First-principles data

CdI2-type HfSe2, Ta_Hf, 1-in-9 replacement
functional: DFT-LDA
remark: doubtful
M_tot per cell: 0.003 Bohr magnetons
largest local spin magnetic moment μ_spin: 0.000 Bohr magnetons

GeS4Si in I-4, #82, B_Ge, 1-in-5 replacement
functional: RPBE
remark: doubtful
M_tot per cell: 0.998 Bohr magnetons